AlSc2Y (space group P4/mmm, tetragonal) (reaction: uptake_N2) was studied in the RPA on a reaction (on r2SCAN's orbitals, with some energies from r2SCAN) (remark: from its rivals), where its RPA energy released on N2 uptake equals 9.05 eV per molecule.